First-principles data

[DFT-HSE06] tetragonal Rh3Cr2 (I4/mmm), neutral interstitial oxygen, supercell of 25 atoms, under chromium-rich conditions (remark: doubtful: it includes the strain energy of another functional's geometry): defect formation energy = -1.38 eV
[DFT-r2SCAN] hexagonal PdVS2 (P-6m2), neutral vanadium-site vacancy, 36-atom cell, μ_i = μ_i(pure element): defect formation energy = 4.50 eV
[SCAN] orthorhombic Pb5Se3Te2 (Immm), neutral lead-site vacancy (site 3 of 3), 30-atom cell, μ_i = μ_i(pure element) (remark: doubtful: it includes the strain energy of another functional's geometry): defect formation energy = 2.08 eV
[TPSS] 2H-chromium disulfide, neutral sulfur-site vacancy, supercell of 24 atoms, under chromium-rich conditions (remark: doubtful: it includes the strain energy of another functional's geometry): defect formation energy = 1.22 eV
[BEEF-vdW] rhombohedral Be2FrBO3F2 (R32), neutral oxygen-site vacancy, 36-atom cell, μ_i = μ_i(pure element) (remark: doubtful: it includes the strain energy of another functional's geometry): defect formation energy = 6.87 eV
[r²SCAN+D3(BJ)] monoclinic V2Te9 (C2/c), neutral interstitial fluorine, 44-atom cell, μ_i = μ_i(pure element) (remark: doubtful: the cells may be in different spin or electronic states, so their differences needn't come from the stated change): defect formation energy = -3.17 eV
[DFT-PBEsol] tetragonal AlCu2Pt4Ru (P4/mmm), neutral aluminum antisite on the copper site (next to 8 Pt and 4 Ru), 32-atom cell, μ_i = μ_i(pure element): defect formation energy = -1.91 eV
[DFT-HSE06] orthorhombic CuLaCaTe3 (Cmcm), neutral calcium-site vacancy, 36-atom cell, μ_i = μ_i(pure element) (remark: doubtful: it includes the strain energy of another functional's geometry): defect formation energy = 5.14 eV
[PET-MAD-S 1.6 (machine-learned potential)] PdAu3Cu2In3 (P-62m), neutral B interstitial, 27-atom cell, from the pure elements: defect formation energy = 1.46 eV
[SevenNet-0 (machine-learned potential)] tetragonal ZnHf5 (P4/mmm), neutral hafnium-site vacancy (site 2 of 3), supercell of 24 atoms, under zinc-rich conditions: defect formation energy = 1.87 eV
[r²SCAN+rVV10] Ge2Si9C (Cm), neutral Si-on-Ge antisite (site 1 of 2), 48-atom cell, from the pure elements: defect formation energy = -0.15 eV
[vdW-DF2] CdAg2P2S6, neutral phosphorus antisite on the sulfur site in a sheet, 33-atom cell, μ_i = μ_i(pure element) (remark: doubtful: it includes the strain energy of another functional's geometry): defect formation energy = 1.85 eV